Simulation summary

At the HSE06 hybrid DFT level, monoclinic Mg$_4$CdZnS$_6$ [P2/m, #10] shows a min. Mg–1NN distance of 2.574 Å and a d$_{max}$ from Mg to its first coordination shell of 2.637 Å.